Within GGA-PBEsol, Mo6GeSi2 (P-62m) is found to have a heat of formation of -0.20 eV per atom.
Within WC, CsLiTiF6 (P312) is found to have a calculated lowest direct band-gap energy E_dir of 4.982 eV.